With r2SCAN, we obtain for tetragonal CsLiNb2O6 (space group P4/mmm) (remark: doubtful) a reciprocal of the direction-averaged inverse hole effective mass of 0.992 mₑ.
With PBEsol, we obtain for rhombohedral GaB4N5 (space group R3m) (biaxially strained by +1% in the (10-10) plane) a reciprocal of the direction-averaged inverse hole effective mass of 0.897 mₑ, an elastic strain energy of 3.268 meV atom⁻¹ and a mean in-plane stress (negative in compression) of 7.852 GPa.
Calculations on trigonal In2AlP2As (space group P3m1) (biaxially strained by +1.5% in the (0001) plane) with r2SCAN yield a reciprocal of the direction-averaged inverse hole effective mass of 0.220 mₑ.
Calculations on ScInN2 (space group R-3m) with LDA yield a reciprocal of the direction-averaged inverse hole effective mass of 0.408 mₑ.
Calculations on monoclinic PbCd2SeTe2 (space group Cm) with PBEsol yield a reciprocal of the direction-averaged inverse hole effective mass of 0.575 mₑ.
Calculations on cubic PbSrSn2O6 (space group Fm-3m) with PBE (remark: doubtful) yield a reciprocal of the direction-averaged inverse hole effective mass of 1.213 mₑ.
With PBEsol, we obtain for SiO2 (space group C2/c) (-0.8% biaxial strain in the (010) plane) (remark: doubtful) a reciprocal of the direction-averaged inverse hole effective mass of 2.703 mₑ.
Calculations on MgLa2TiO6 (space group P21/c) with PBE (remark: doubtful) yield a reciprocal of the direction-averaged inverse hole effective mass of 1.312 mₑ.
With PBEsol, we obtain for monoclinic Zn3HgSe4 (space group Pm) a reciprocal of the direction-averaged inverse hole effective mass of 0.132 mₑ.
Calculations on trigonal Hf2S3Se (space group P3m1) with LDA yield a reciprocal of the direction-averaged inverse hole effective mass of 0.277 mₑ.
With LAK, we obtain for orthorhombic CsSnClI2 (space group Pmmm) (uniaxial ε_[010] = -1.5%, ε_⊥ = 0) a reciprocal of the direction-averaged inverse hole effective mass of 0.390 mₑ.
Calculations on hexagonal MgS (space group P63mc) with LDA yield a reciprocal of the direction-averaged inverse hole effective mass of 0.662 mₑ.
Calculations on tetragonal Cu2InAlTe4 (space group I-4) with optB88-vdW yield a reciprocal of the direction-averaged inverse hole effective mass of 0.132 mₑ.
Calculations on cubic Cs3Sb (-2% uniaxial deformation along [110]) with PBE+rVV10L (remark: doubtful) yield a reciprocal of the direction-averaged inverse hole effective mass of 0.686 mₑ.
With PBEsol, we obtain for orthorhombic Ba2CaTi3O9 (space group Amm2) a reciprocal of the direction-averaged inverse hole effective mass of 1.272 mₑ.
With mBJ, we obtain for monoclinic Ag2H2OSe (space group Pm) a reciprocal of the direction-averaged inverse hole effective mass of 0.684 mₑ.